Formula  Symmetry  Case  Theory  Remark  Result
Si(110):H with one Si–H bond per top-layer atom  -  reaction Si-H* + SiH3Cl → Si-Cl* + SiH4, 10 Pa gas pressure, 1.25 nm² cell  transition-state theory on optB88-vdW//r²SCAN+rVV10  r2SCAN+rVV10 missed its lab check on sticking probabilities  lg(r_net / s⁻¹) per site, competing pathways excluded, T = 150 °C -17.6; lg(r_net / s⁻¹) per site, competing pathways excluded, T = 250 °C -14.1; lg(r_net / s⁻¹) per site, competing pathways excluded, T = 350 °C -11.7; lg(r_net / s⁻¹) per site, competing pathways excluded, T = 450 °C -9.9
amorphous SiO2 with 4.1 OH per nm²  -  band of the bend of OH bonded to Si (3 modes per cell) at the reacting site after the step O-H* + HfCl4 → O-HfCl3* + HCl, 1.5 nm² cell  rev-vdW-DF2  such values missed their lab check in r2SCAN+rVV10; one small patch, and a learned potential made the glass; the product may have lower forms  ω_harm (intensity-weighted mean) 866 cm^-1
the gas-phase reaction P(OH)3 → P(OH)2 + OH  -  -  a collision-limit estimate on PBE0-D3(BJ)  not checked against measurements  log₁₀ of the upper-bound high-pressure-limit rate coefficient in s⁻¹ at 200 °C -28.2; log₁₀ of the upper-bound high-pressure-limit rate coefficient in s⁻¹ at 300 °C -20.0; log₁₀ of the upper-bound high-pressure-limit rate coefficient in s⁻¹ at 400 °C -14.3
gas-phase reaction SiF3Br → SiF2Br + F  -  -  PBE0-D3(BJ)  -  bond dissociation enthalpy at 298 K 635.3 kJ/mol; ΔS(298 K, 1 bar) for the reaction 156 J/(mol K)
elementary step SiH2SiH2_ad → 2 SiH2_ad on Si-terminated TaSi2(10-12)  -  -  harmonic transition-state theory on optB88-vdW//rev-vdW-DF2  the same calculation in rev-vdW-DF2 missed its lab check on barriers  log10 of the site-normalized backward rate constant in s⁻¹ at unit coverages, 300 °C 9.6
Pt  Fm-3m, no. 225  suspended 1.25 nm diameter [111]-oriented nanowire, temperature 300 K, axial current flow, 55 atoms in the 1D unit cell  RPBE on rescaled PBEsol geometries  not checked against measurements  ballistic-limit conductance (chemical potential shift Δμ = -0.2 eV) 10.7 G₀; ballistic-limit conductance (chemical potential shift Δμ = -0.1 eV) 9.02 G₀; ballistic-limit conductance (chemical potential shift Δμ = +0.1 eV) 7.98 G₀; ballistic-limit conductance (chemical potential shift Δμ = +0.2 eV) 6.95 G₀
cubic Y2O3  Ia-3  F on O's site, charge +1, atom: Y with 5 O at 2.19 to 2.31 Å and 1 F at 2.39 Å, 2.4 Å from the defect  r2SCAN  -  QTAIM atomic charge of Y in the ground state 2.21 e; Δq_Bader(Y) relative to the pristine bulk 0.01 e
Al3Sc  Pm-3m, no. 221  hafnium replacing scandium (Hf(Sc))  r2SCAN  -  relaxation volume V_rel calculated with a supercell of 216 lattice sites -1.9 Å³; shortest defect–Al distance 2.89 Å; Bader charge of the Hf defect atom 0.75 e
alpha-Al2O3  R-3c, no. 167  iron interstitial (Fe(i)), charge -1, spin 1/2, about C1 symmetry, nucleus: Al with 6 O at 1.73 to 2.02 Å, 4.49 Å from the atom with the most spin  DD-PBE0 on HSE06 geometries  this charge is never the stable one; the isotropic part lacks core polarization  ²⁷Al isotropic hyperfine coupling constant -22.0 MHz; ²⁷Al dipolar hyperfine coupling b (A∥ = a_iso + 2b) -0.75 MHz
addition of H⁺ and Cl⁻ to neutral [Mo(OH)4(H2O)2] in water to form [MoCl(OH)3(H2O)2] with elimination of H2O  -  -  PBE0-D3(BJ)/SMD//B3LYP-D4 with no outer waters and a literature proton hydration energy  not checked against measurements, and ωB97M-V/SMD's mean absolute error on binding constants is 8.1 log units  log K value for the reaction at 25 °C 15.6
interstitial O in amorphous Ga-Zn oxide (Ga:Zn = 1:1)  -  at a site where it rests at charge 0 as a peroxide ion, with O bonded to Ga at 1.88 Å, Zn at 1.99 Å, and O bonded to Zn at 1.98 Å, Zn at 1.98 Å  DD-PBE0  a learned potential made the glass; not checked against measurements, and a related check on crystals missed; a single hole may be bound too weakly; one site in one model  Ec − ε(0/−) 1.16 eV; Ec − ε(−/2−) 1.85 eV; acceptor ionization energy (0/−) 2.65 eV; ε(−/2−) − Ev 1.96 eV
isolated slab with 6 metal-atom layers built from bulk antipolar Pbca Hf0.5Zr0.5O2 in the (001) orientation  -  Miller indices referred to a 10.0 × 5.2 × 5.1 Å cell, alternating Hf and Zr planes, under -3% biaxial strain, clean surfaces  r²SCAN+rVV10  not checked against measurements; the k-mesh can miss a band edge  electron affinity (EA) based on the bulk conduction band edge, averaged over the top and bottom surfaces 2.67 eV
InGaZnO4  P2/m  interstitial F next to interstitial H, Ga and Zn ordered in rows, charge 0, C1 symmetry, local vibrational mode: the highest of 6, mainly a stretch of O-H  r2SCAN  -  H→D isotope shift of the defect's harmonic vibrational frequency -987.5 cm^-1; harmonic frequency ratio r = ω(H)/ω(D) for deuterium substitution of the defect's hydrogen 1.374; Δω_harm (¹⁶O → ¹⁸O at an O site 0.97 Å from the defect H) -11.8 cm^-1
a (111) superlattice of perovskite SrTiO3 and SrZrO3  -  2 and 2 cation planes in turn, stress-free, space group Pc, pseudocubic axes a ≤ b ≤ c, single domain at 0 K and fixed strain  r²SCAN+rVV10 with PBEsol's Born charges and ε∞  this method missed its lab check; omits the quantum motion that keeps real SrTiO3 non-polar  minimum principal static relative permittivity 76.6; intermediate principal static relative permittivity 129; largest eigenvalue of the static dielectric tensor 166
substrate-free HfO2 film with a thickness of 8 cation layers, cut parallel to the (011) plane of the polar Pca21 crystal  -  polar axis [001], HCl-covered surfaces (3 HCl/37 Å² each)  one-shot HSE06 on r²SCAN+rVV10 orbitals and geometries  not checked against measurements; it may have no barrier to the lower form; sensitive to the arrangement of H; only metastable; the k-mesh can miss a band edge  electron affinity E_vac − EC (bulk EC, surface with positive bound polarization charge) 2.39 eV; depth of the bulk conduction band minimum below the vacuum level of the negative polar face 2.97 eV
amorphous InGaZnO_x (In/Ga/Zn molar ratio 5/1/3)  -  O atom (bonded to 2 In and 2 Zn; 3.88 Å from the defect) at interstitial H (charge +1; as a hydroxyl; nearest metals Zn at 2.4 Å, In at 2.7 Å, Ga at 2.8 Å, In at 2.8 Å and Zn at 3.0 Å)  r2SCAN  such values missed their lab check; a learned potential made the glass  oxygen-17 quadrupolar coupling C_Q 2.15 MHz; quadrupolar asymmetry 0.89
Ti adatom on a freestanding GaSe monolayer  -  -  HSE06  -  q at EF = E_VBM + Eg/2 0.00 e; maximum stable charge state 2 e; most negative stable charge state -1 e
gas-phase reaction CFCl3 → CFCl2 + Cl  -  -  a collision-limit estimate on ωB97M-V//PBE0-D3(BJ)  not checked against measurements  log₁₀ of the upper-bound high-pressure-limit rate coefficient in s⁻¹ at 200 °C -17.1; log₁₀ of the upper-bound high-pressure-limit rate coefficient in s⁻¹ at 300 °C -11.0; log₁₀ of the upper-bound high-pressure-limit rate coefficient in s⁻¹ at 400 °C -6.8
pair of neutral Be and Sc atoms in vacuum  -  lowest-lying state found, taken as positive with the positive pole at Sc  scalar-relativistic r²SCAN  -  electric dipole moment μ(r = 0.07 Å) 1.81 D; electric dipole moment μ(r = 0.1 Å) 1.99 D; electric dipole moment μ(r = 0.125 Å) 1.28 D; electric dipole moment μ(r = 0.15 Å) 1.05 D; electric dipole moment μ(r = 0.2 Å) 0.73 D; electric dipole moment μ(r = 0.25 Å) 0.58 D
2H-WS2  -  lanthanum replacing tungsten (La(W))  HSE06  not checked against measurements  most positive stable charge state 0.00 e
FeSi-type RuSi  -  fluorine replacing silicon (F(Si)), using elemental reference phases for the atomic chemical potentials  rev-vdW-DF2 with HSE06 band edges  an unsure finite-size correction; not checked against measurements  defect formation energy E^f for a mid-gap Fermi level 1.70 eV; lowest-formation-energy charge state at midgap 1 e
clean (110)-oriented RuAl surface  -  surface Al atom (bonded to 6 Ru and 4 Al, and to Hf of the adsorbate; 0.1 Å above the adsorbate-free surface's top heavy atom) beside intact adsorbed HfCp(NMe2)3, adsorbate coverage of 1.00 per nm²  RPBE ΔSCF on r²SCAN+rVV10 geometries  its lab check passed, but had no case like this; partly dissociated, with a bond stretched by over 18%; at best metastable, as a reacted form is lower  binding energy offset of the aluminum 2p3/2 photoemission peak from the substrate's own peak 0.45 eV
LaRhIn2  Cmcm, no. 63  after r2SCAN structural relaxation, unit cell with a < c < b  PBEsol  -  ballistic conductance per unit area across the (001) plane 0.411 ×10¹⁵ S/m²; ballistic conductance per unit area across the (100) plane 0.358 ×10¹⁵ S/m²; ballistic conductance per unit area across the (010) plane 0.352 ×10¹⁵ S/m²; ballistic conductance per unit area across the (110) plane 0.372 ×10¹⁵ S/m²; ballistic conductance per unit area across the (101) plane 0.379 ×10¹⁵ S/m²; ballistic conductance per unit area across the (011) plane 0.409 ×10¹⁵ S/m²
Hf5ZnSb3  P63/mcm, no. 193  r2SCAN-relaxed structure  HSE06 + Boltzmann transport with a constant mean free path  the same calculation in r2SCAN missed its lab check  ordinary Hall effect (OHE) coefficient in a weak a-axis magnetic field at 295 K (negative for electrons) 6.17 ×10⁻¹⁰ m³/C; ordinary Hall coefficient R0 in the low-field limit (T = 295 K, H ∥ c, negative for electrons) -14.5 ×10⁻¹⁰ m³/C; direction-averaged ordinary low-field Hall coefficient RH at 295 K (negative for electrons) -0.731 ×10⁻¹⁰ m³/C
Lu5Tl3  P63/mcm, no. 193  r2SCAN-relaxed structure  HSE06  -  ballistic conductance per unit area across the (0001) plane 0.233 ×10¹⁵ S/m²; ballistic conductance per unit area across the (10-10) plane 0.236 ×10¹⁵ S/m²; ballistic conductance per unit area across the (11-20) plane 0.240 ×10¹⁵ S/m²; ballistic conductance per unit area across the (10-11) plane 0.248 ×10¹⁵ S/m²
amorphous In-Ga-Zn oxide (In:Ga:Zn = 2:1:1)  -  In atom (bonded to 5 O; 3.67 Å from the defect) at interstitial H (charge -1; as H on metal; nearest metals Zn at 1.5 Å, Ga at 2.1 Å, In at 2.6 Å, In at 3.2 Å and Ga at 3.5 Å)  HSE06 on r²SCAN geometries  such values missed their lab check, which had only other elements; a learned potential made the glass; usually not the lowest form at this charge; the sign means little, as η is near 1  ¹¹⁵In C_Q 173 MHz
pair of neutral Cs and Ta atoms in vacuum  -  lowest state found, referenced to the free atoms  scalar-relativistic CCSD(T)  not checked against measurements; lacks spin-orbit coupling, which matters here; less sure, as one determinant describes the pair poorly  interaction energy at a separation of 2 Å 6.260 eV; interaction energy at a separation of 2.2 Å 2.736 eV
wurtzite AlN co-doped with Zn (8.33% of cation sites) and Si (8.33% of cation sites)  -  (0001) thin film under +3% biaxial strain, one quasirandom Al40Zn4Si4N48 supercell  r2SCAN  the same calculation in r2SCAN+rVV10 missed its lab check  optical dielectric constant normal to the c-axis 4.41; electronic dielectric constant along [0001] 4.56
adsorbed CH3CH(CH3)NC(CH3)N on Cu(111)  -  -  rev-vdW-DF2  -  closest N(ads)–Cu(surf) contact 1.94 Å; longest C–C bond in the adsorbed species 1.53 Å; longest carbon-nitrogen bond length in the adsorbate 1.47 Å
N-(trimethylsilyl)dimethylamine on clean Ru(0001)  -  associative (non-dissociative) adsorption at 0.99 nm⁻²  r²SCAN+rVV10  -  E_def,surf 0.12 eV; adsorbate contribution to the deformation energy 0.30 eV; interaction energy of the deformed adsorbate and surface -1.86 eV; dispersion component of the adsorption energy from the nonlocal correlation functional -0.79 eV
2-atom Rh cluster on TiN(111) terminated by a complete O layer at the positions of the next N layer  -  -  r²SCAN+rVV10  an idealized termination; this method missed its lab check; reactions weren't searched for, so a lower one may exist  energy difference E(surface bonds broken) − E(lowest intact form) -0.65 eV
(10-10) surface of fluorinated wurtzite-type ZnO, 11.9 F atoms/nm²  -  reaction Zn* + 2 F* + SiI4(g) → Zn vacancy + ZnFI(g) + SiFI3(g) at a top Zn atom (originally bonded to 4 F and 1 O), periodic surface cell, 1.34 nm² in area  ωB97M-V//r²SCAN+rVV10  r2SCAN+rVV10 missed its lab check on which materials etch; the surface is metastable, as it has a lower form  overall reaction energy, normalised to the number of atoms removed 1.14 eV